First-principles data

Within DFT-LDA, Ga6NiFe (Pmn2_1, #31) is found to have a D(E) averaged from about 0.4 eV below to about 0.4 eV above EF of 0.347 states/eV per atom. Within HISS, the point defect F_S (next to 3 Cr) in CrCuSrS3 (P2_1/m, #11) (8.33% F) is found to have a theoretical largest gap near EF of 1.111 eV, a theoretical energy gap between occupied and unoccupied states of 0.330 eV, a total spin magnetic moment of the cell of 13 μ_B and a largest on-site spin moment of 3.388 μ_B. The (100) facet of Fe4LuGe2 (P4_2/mnm, #136) (3.5 Å film) was studied in hybrid DFT (HSE06) (remark: doubtful: it includes the strain energy of another functional's geometry), where its surface formation energy equals 1.61 J/m². Within BEEF-vdW, Gd2CCl (R-3m, #166) is found to have a D(E) averaged from about 0.2 eV below to about 0.2 eV above EF of 0.505 states/eV per atom, a Fermi-surface average of vF of 3.554 10⁵ m/s, a spin polarization around the Fermi energy of -33.39 % and a largest on-site spin moment of 6.817 μ_B. HgCd5Mg2S8 (Fmm2, #42) was studied in DFT (PBEsol), where its hole conductivity effective mass (directional harmonic mean) equals 0.358 mₑ and its energy of mixing ΔE_mix (reference states: MgCd3S4 and MgHg3S4, both in space group P-4m2) equals 0.509 meV atom⁻¹. A neutral Ti vacancy (site 4 of 4) in Ti4Ru2NiAl9 (P4mm) (32-atom cell, from the pure elements) was studied in DFT (PBEsol), where its defect formation energy equals 1.93 eV. Within EAM (force field), the (001) facet of Ni2CoMo (Cmcm, #63) (8.3 Å film) is found to have a surface formation energy of 1.74 J/m². Within r²SCAN+D3(BJ)-ATM, the (100) facet of CuKO2 (Cmcm, #63) (4.5 Å film) is found to have a CBM depth below vacuum of 2.10 eV.